Computed values

Crystal; System; Method; Phonon-limited resistivity at 300 K [μΩ cm]; measured
hexagonal close-packed Os; +2.25% shear deformation between [0001] and [1-100]; DFT-PBEsol; 7; unstrained Os (hcp, P63/mmc): resistivity = 9.5 μΩ cm (273 K)
CsCl-type TaMo; -; DFT-r2SCAN; 5; -